| crystal | space group | theory | zz component of the P electric-field-gradient tensor in its principal axis system [×10²¹ V/m²] | asymmetry parameter of the electric field gradient at P |
|---|---|---|---|---|
| LaPPt | P6_3/mmc | DFT-r2SCAN | -5.54 | 0.00 |